Computed values

cubic zinc sulfide, substitutional Li impurity at the Zn site by r2SCAN -> Li–S nearest-neighbour bond length for charge 0 2.28 Å, Li displacement from the ideal lattice site, charge state 0 0.25 Å